{"formula": "fluorite hafnia", "xc": "DFT (LDA)", "energy relative to the P21/c structure [meV/atom]": 55.30}